DFT results

| Compound | Case | Method | Remark | Result |
|---|---|---|---|---|
| initially clean Si(111)-(2×2) adatom–rest-atom surface after adsorption of 1.3 H atoms per nm² | 1.53 nm² cell | HSE06//r2SCAN+rVV10 | r2SCAN+rVV10 missed its lab check on level shifts | ΔE_vac vs. the unmodified surface (referenced to the potential deep in the slab) -0.05 eV |
| second transition state in the aqueous cleavage of the Si-Si bond of Si(SiH3)F2-SiH3 (a cluster model of silicon) by HF | 2 further explicit waters, etchant at 1 mol/L, associative path; at this point: Si-Si breaks and H transfer | B3LYP-D4/C-PCM | - | r(Si–Si_leaving) 3.015 angstrom; modulus of the imaginary frequency ωi 113 cm⁻¹ |